Within HSE12s, a nickel atom occupying a palladium lattice site (Ni_Pd) in Pd2B (space group Pnnm) (dopant: Ni, 25%) is found to have a density of states within about 0.4 eV of the Fermi level of 0.211 states/eV per atom.